(0001)-oriented ruthenium with a clean surface, etch step HBr(g) → Br (on 3 Ru) + H (on 3 Ru) (HBr breaking its H-Br bond), A = 1.01 nm² per surface cell by RPBE//r²SCAN+rVV10 (remark: not checked against measurements) => reaction energy referenced to the separated reactants -1.85 eV
surface reaction CH2CNC_ads → CH2C_ads + CN_ads on RuAl(100), Al termination by r²SCAN+rVV10//rev-vdW-DF2 (remark: not checked against measurements) => energy of reaction with all species adsorbed separately -0.23 eV
decomposition of surface-bound POF<sub>3</sub> to surface-bound PF<sub>3</sub> and oxygen adatom on Rh(211) by RPBE//rev-vdW-DF2 (remark: not checked against measurements) => energy of reaction with all species adsorbed separately -0.84 eV
reaction Mo(N(CH3)2)2* + O* → Mo(CH3NCH2)(N(CH3)2)* + OH* on Mo(111) by optB88-vdW//rev-vdW-DF2 (remark: this method puts whole depositions too far uphill) => energy of reaction with all species adsorbed separately 0.54 eV
reaction Ir(CH2CHCCH2)(Cp)* → Ir(Cp)* + CH2CHCCH2* on Ir(211) by optB88-vdW//rev-vdW-DF2 (remark: this method puts whole depositions too far uphill) => energy of reaction with all species adsorbed separately -0.37 eV
densified amorphous SiO2, reaction Si-O + H2O → Si-OH + H-O of one molecule with one Si-O bond, at one 1.62 Å bond picked as typical, with the attacked Si bonded to 4 O, and the leaving O to 2 Si at an angle of 137° to the bond by r²SCAN on r²SCAN+rVV10 geometries (remark: the same calculation in r2SCAN+rVV10 missed its lab check on reaction energies; the glass is a bond-switching model; other bonds change too; the attacked bond doesn't fully break) => ΔE<sub>rxn</sub> (vs. free molecule + empty glass, negative = favourable) 1.13 eV
bare TiN(111), ending in Ti, etch step XeF2(g) → F (on 3 Ti) + XeF (near the surface, with no covalent bond to it) (XeF2 breaking its Xe-F bond), A = 0.93 nm² per surface cell by rev-vdW-DF2//r²SCAN+rVV10 (remark: not checked against measurements; its electronic state is in doubt; r2SCAN+rVV10's magnetism here may be an artefact) => reaction energy referenced to the separated reactants -5.26 eV
Ge(001)-(2×1) with all other surface sites capped by H, reaction SiH3* + H* → SiH2* + H2(g) (elimination from an adsorbed fragment; the group's H leaves with the other site's H) at neighbouring atoms of two dimers in one row (Ge-SiH3 and Ge-H), lateral cell area of 2.56 nm² by RPBE//r²SCAN+rVV10 (remark: not checked against measurements) => reaction energy to separated products at the most favourable site found 0.80 eV
the reaction CNH* → NH* + C* on Co/Si-terminated CoSi2(110) by r²SCAN+rVV10//rev-vdW-DF2 (remark: not checked against measurements) => energy of reaction with all species adsorbed separately -0.74 eV
reaction Ti(CH3CH(CH3)O)3(CH3C(CH3)O)* → Ti(CH3CH(CH3)O)3* + CH3C(CH3)O* on Al-terminated Al3Ti(110) by RPBE//rev-vdW-DF2 (remark: this method puts whole depositions too far uphill) => energy of reaction with all species adsorbed separately 0.08 eV
step in which adsorbed BH<sub>3</sub> and adsorbed F react to give adsorbed BH<sub>2</sub> and adsorbed HF on W(110) by r²SCAN+rVV10//rev-vdW-DF2 (remark: not checked against measurements) => energy of reaction with all species adsorbed separately 1.42 eV
elementary step CO<sub>2</sub>* → CO* + O* at the Ni/Si-terminated (111) surface of NiSi by r²SCAN+rVV10//rev-vdW-DF2 (remark: not checked against measurements) => energy of reaction with all species adsorbed separately -0.68 eV